With ωB97X-D3(BJ), we obtain for gaseous ZnHEt⁺ (doublet, cation of: ethylhydridozinc) a Hirshfeld charge on the Zn atom of 0.66 e, a Hirshfeld charge on the lone H on the central Zn of -0.04 e, a Hirshfeld charge on the ethyl ligand of 0.38 e, a Hirshfeld spin population on the Zn atom of 0.16, a Hirshfeld spin population on the lone H on the central Zn of 0.11 and a Hirshfeld spin population on the ethyl ligand of 0.73.
With r2SCAN+rVV10, we obtain for the reaction HCl(g) → Cl(surface) + 1/2 H2(g) on Ni(111) slab, initially bare, with Cl surface coverage of 14.4 atoms per square nanometre (0.62 nm² surface cell) (remark: this method missed its lab check; a rebuilt layer, which a real surface needn't reach; its electronic state is in doubt) a mean reaction energy (from zero up to this coverage) of -0.76 eV.
With DFT-LDA, we obtain for t-phase (P42/nmc) ZrO2 with an uncompensated O-vacancy concentration of 1.56% of O sites (coherent with the polar phase's (111) plane at -2% biaxial strain, in its own energetically preferred orientation, Zr32O63 simulation cell) (remark: not checked against measurements) a shortest edge of the pseudocubic cell of 5.006 Å, a middle edge of the pseudocubic cell of 5.007 Å and a longest edge of the pseudocubic cell of 5.107 Å.
With r2SCAN+rVV10, we obtain for layered hexagonal (held flat) GaN with Mg on 25% of the cation sites and Si on 25% of the cation sites (stress-free, one quasi-random Ga24Mg12Si12N48 cell) a volume per cation site of 21.12 Å³ and a c/a ratio of 1.344.